Computed values

| formula | case | functional | remark | result |
|---|---|---|---|---|
| diamond-cubic germanium | complex of an As substitutional and a Sn substitutional, at the measured lattice, charge +1, atom: Ge with 3 Ge at 2.45 to 2.46 Å and 1 As at 2.48 Å, 2.5 Å from the defect | r²SCAN | - | ground-state q<sub>Bader</sub>(Ge) 0.12 e; Δq<sub>Bader</sub>(Ge) relative to the pristine bulk 0.12 e |
| dimerized (100) face of Si<sub>0.5</sub>Ge<sub>0.5</sub>, each dimer carrying OH on its silicon atom and H on its germanium atom, with the OH groups zigzagging from side to side along the row | surface Ge atom (bonded to H and 2 Ge, and to Zn of the adsorbate; 1.4 Å below the adsorbate-free surface's top heavy atom) beside reacted ZnEt2 (split into C2H5Zn (on Ge and O) and C2H5 (on Si)), θ = 0.82 nm⁻² | r²SCAN on r²SCAN+rVV10 geometries | one random arrangement of the alloy; other products may be lower | Bader atomic charge q(Ge) in the electronic ground state 0.15 e; atoms-in-molecules (AIM) charge on Ge with the core vacancy present and its charge counted -0.07 e |